Simulation summary

LiOs2Be7Si2 [P3m1] was studied in r²SCAN, where its average volume per atom equals 9.5 Å3/atom.